First-principles data

* cubic TiMoMn$_{4}$ [F-43m, No. 216]: PBEsol formation energy per atom -0.19 eV/atom
* trigonal Pb$_{2}$Mg$_{4}$SSe$_{5}$ [P3m1, No. 156]: HSE06 electron effective mass 0.77 m_0